r²SCAN on HSE06 geometries predicts that a substitutional N impurity at the O site (N$_{O}$) in alpha-quartz GeO$_{2}$ (space group P3$_{1}$21) (charge +1, spin 1, about C1 symmetry, nucleus: Ge with 3 O at 1.71 to 1.73 Å and 1 N at 1.93 Å, 1.93 Å from the atom with the most spin) (remark: a lower, rearranged state exists) has a quadrupole coupling eQVzz/h of ⁷³Ge of -52.1 MHz and a net spin on the atom (in its Voronoi cell) of -0.010 electrons.